First-principles data

compound & symmetry & functional & energy of mixing ΔE_mix (reference states: CoSbS and CoSbTe, both in space group P21/c) [meV/atom] \\
\hline
ordered CoSbTe0.5S0.5 & P2_1 & r²SCAN & 65.40 \\